DFT results

compound & system & theory & d_avg of the bonds involved in the stretching mode [Å] \\
\hline
(101)-oriented alpha-cristobalite SiO2 with 4.9 Q3 Si-OH surface sites per nm² & band of the antisymmetric C-H stretch of CH3 bonded to O (6 modes per cell) at the reacting site before the step O-Hf(OMe)3* → O-HfH(OMe)2* + H2C=O (earlier: Hf(OMe)4 monomer binds at O-H and loses OMe as MeOH), in-plane cell area of 1.6 nm² & GGA-PBEsol & 1.106 \\